{"formula": "rhombohedral Ta3V3Nb", "sg": "R-3, no. 148", "xc": "PET-OMat-S (machine-learned potential)", "formation energy from the elements [eV atom⁻¹]": 0.04}
{"formula": "Mg3MnN3", "sg": "P-3", "case": "neutral N vacancy, 42-atom cell, from the pure elements", "xc": "r2SCAN meta-GGA", "defect formation energy [eV]": 2.89}
{"formula": "monoclinic NiAu2(0 0 1) surface", "sg": "C2/m, no. 12", "case": "20.1 Å thick film", "xc": "DFT (PBEsol)", "specific surface energy [J m-2]": 1.26}
{"formula": "CsLaSTe", "sg": "R3m", "case": "(11-20) surface, 11.2 Å film", "xc": "HSE06 hybrid DFT", "computed band gap Eg [eV]": 2.38}
{"formula": "CaMgPt2Al", "sg": "I-4m2", "case": "(100) surface, 12.3 Å film", "xc": "DFT (PBEsol)", "work function φ [eV]": 3.70}
{"formula": "Sr2PtNSb", "sg": "P4/mmm", "xc": "HSEsol", "density of electronic states g(E) within roughly 0.4 eV on either side of the Fermi level [states/eV per atom]": 0.213}
{"formula": "monoclinic BaCeI4", "sg": "C2/c, no. 15", "case": "La_Ba, 1 in every 4 substituted", "xc": "DFT (PBEsol)", "cell length a [Å]": 10.14, "b [Å]": 14.71, "average distance from the impurity site to the 8 nearest atoms [Å]": 3.359, "per-atom volume change ΔV/V0 [%]": -2.540}
{"formula": "monoclinic Pd2AuAgSn4", "sg": "P2/m, no. 10", "case": "neutral Va_Pd (next to 2 Ag and 6 Sn), 32-atom host supercell", "xc": "DFT (PBEsol)", "density of electronic states g(E) within roughly 0.4 eV on either side of the Fermi level [states/eV per atom]": 0.394}
{"formula": "trigonal Hf6N2O", "sg": "P-31m, no. 162", "case": "Se_N, 1 in every 6 substituted", "xc": "r2SCAN+D3(BJ)-ATM+SOC", "density of electronic states g(E) within roughly 0.4 eV on either side of the Fermi level [states/eV per atom]": 0.553}
{"formula": "UBiTe", "sg": "P4/nmm", "xc": "DFT (PBEsol)", "formation energy from the elements [eV atom⁻¹]": -0.31}
{"formula": "rhombohedral CdOsF6", "sg": "R-3, no. 148", "case": "neutral Va_F, 32-atom host supercell", "xc": "r2SCAN meta-GGA", "spin polarization ratio near the Fermi energy [%]": -99.77, "net spin magnetic moment per cell [μ_B]": 9}
{"formula": "rhombohedral In3Ga4P7", "sg": "R3m, no. 160", "case": "Sn_Ga (site 4 of 4), 1 in every 12 substituted", "xc": "r2SCAN meta-GGA", "remark": "doubtful: the k-mesh, or the interpolation on it, may be too coarse", "average distance from the impurity site to the 4 nearest atoms [Å]": 2.577}
{"formula": "Sr6Mg2N", "sg": "Fm-3m", "case": "neutral Sr-on-Mg antisite, 36-atom cell", "xc": "HSEsol", "density of electronic states g(E) within roughly 0.4 eV on either side of the Fermi level [states/eV per atom]": 0.775}
{"formula": "LaY2ScIn4", "sg": "R-3m", "case": "neutral In-on-Y antisite, 32-atom cell", "xc": "HSE06 hybrid DFT", "density of electronic states g(E) within roughly 0.4 eV on either side of the Fermi level [states/eV per atom]": 0.514}
{"formula": "Pt7Ge", "sg": "Fm-3m", "case": "neutral Pt vacancy (next to 12 Pt), 32-atom cell, Pt-rich", "xc": "HSE06 hybrid DFT", "remark": "doubtful: it includes the strain energy of another functional's geometry", "defect formation energy [eV]": 0.94}
{"formula": "orthorhombic GaAl4PAs4(0 1 0) surface", "sg": "Imm2, no. 44", "case": "10.0 Å thick film", "xc": "r2SCAN+D3(BJ)", "remark": "doubtful: it includes the strain energy of another functional's geometry", "specific surface energy [J m-2]": 1.02}
{"formula": "rhombohedral CsLuTe2(11-20) surface", "sg": "R-3m, no. 166", "case": "6.6 Å thick film", "xc": "EV93", "computed band gap Eg [eV]": 1.30}
{"formula": "monoclinic CaAlSiO4F", "sg": "C2/c, no. 15", "xc": "HSE06+BSE", "n at 589 nm including e–h interaction": 1.746}
{"formula": "CaScCuS2Te", "sg": "Cmcm", "case": "Sb substituting for Te, 1 in 6", "xc": "r2SCAN meta-GGA", "cell length a [Å]": 3.802, "b [Å]": 13.63, "lattice parameter c [Å]": 10.51, "average distance from the impurity site to the 2 nearest atoms [Å]": 2.533, "per-atom volume change ΔV/V0 [%]": 0.204}
{"formula": "Mg2RhGa", "sg": "P63/mmc", "case": "neutral Rh interstitial, 32-atom cell, from the pure elements", "xc": "MS-B86bl", "remark": "doubtful: it includes the strain energy of another functional's geometry", "defect formation energy [eV]": -1.46}
{"formula": "ZrP", "sg": "R3m", "case": "As substituting for P (site 2 of 2), 1 in 14", "xc": "DFT (PBEsol)", "ΔE_sub [eV]": 0.80}
{"formula": "monoclinic InGa2S2Se", "sg": "Cm, no. 8", "xc": "r2SCAN+D3(BJ)", "mass density [g/cc]": 4.449, "average nearest-neighbor distance [Å]": 2.400, "cell length a [Å]": 17.01, "b [Å]": 3.709, "lattice parameter c [Å]": 9.707, "lattice angle β of the conventional cell [°]": 104.4}
{"formula": "MoPt3Cu2", "sg": "P4/mmm", "case": "(110) surface, 11.7 Å film", "xc": "r2SCAN meta-GGA", "specific surface energy [J m-2]": 2.30}
{"formula": "tetragonal RbBC4N4", "sg": "I41/a, no. 88", "case": "Ge_B, 1 in every 4 substituted", "xc": "r2SCAN+rVV10", "net spin magnetic moment per cell [μ_B]": 1}
{"formula": "hexagonal LuIrAl(10-10) surface", "sg": "P-62m, no. 189", "case": "17.9 Å thick film", "xc": "HSE06 hybrid DFT", "work function φ [eV]": 3.23}
{"formula": "tetragonal Ag2CuSn", "sg": "P4/mmm, no. 123", "xc": "optB88-vdW", "density of electronic states g(E) within roughly 0.4 eV on either side of the Fermi level [states/eV per atom]": 0.307}
{"formula": "tetragonal Ag2InGaTe4", "sg": "I-42m, no. 121", "case": "neutral Ga_Ag, 32-atom supercell, referenced to the pure elements", "xc": "r2SCAN meta-GGA", "defect formation energy [eV]": 1.04}
{"formula": "monoclinic Hg2Zn3Te5(0 1 0) surface", "sg": "Cm, no. 8", "case": "6.6 Å thick film", "xc": "DFT (PBEsol)", "computed minimum direct energy gap [eV]": 1.279}
{"formula": "hexagonal MoIr3", "sg": "P63/mmc, no. 194", "case": "Mn_Mo, 1 in every 6 substituted", "xc": "PBEsol+DMFT", "maximum long-time d-shell magnetic moment in the paramagnetic phase [μ_B]": 3.371, "instantaneous d-shell moment (maximum over sites) [μ_B]": 3.583}
{"formula": "monoclinic HfMn2Ga5", "sg": "C2/m, no. 12", "case": "Zr_Hf, 1 in every 4 substituted", "xc": "r2SCAN+rVV10", "remark": "doubtful: it includes the strain energy of another functional's geometry", "ΔE_sub [eV]": -0.45}
{"formula": "Co3Pt4Ni2", "case": "(100) film, about 8 Å thick (on the ordered crystal's own axes), with Pd for the outermost Pt", "xc": "HSE06 hybrid DFT", "density of electronic states g(E) within roughly 0.2 eV on either side of the Fermi level [states/eV per atom]": 0.305, "spin polarization ratio near the Fermi energy [%]": -14.70, "highest spin moment of any atom [μ_B]": 2.548}
{"formula": "trigonal HgZnSe2", "sg": "P3m1, no. 156", "case": "Cd_Zn (site 4 of 4), 1 in every 12 substituted", "xc": "HSE06 hybrid DFT", "computed largest energy gap near the Fermi level [eV]": 0.478, "computed energy gap between occupied and unoccupied states [eV]": 0.478}